Simulation summary

At the r2SCAN level, dihafnium sulfide (#194) (-1.2% (10-10) biaxial strain) (remark: without LO-TO splitting) shows a highest-frequency Γ mode without LO–TO splitting of 328 cm^-1. At the EAM (force field) level, Cu3Ni (#166) (remark: without LO-TO splitting) shows a highest-frequency Γ mode without LO–TO splitting of 257 cm^-1. At the PBEsol level, silver bismuthate (#12) (remark: without LO-TO splitting) shows a highest-frequency Γ mode without LO–TO splitting of 510 cm^-1. According to PBEsol, WAl5 (R32) (+1.2% uniaxial strain along [1-100]) (remark: without LO-TO splitting) has a highest-frequency Γ mode without LO–TO splitting of 405 cm^-1.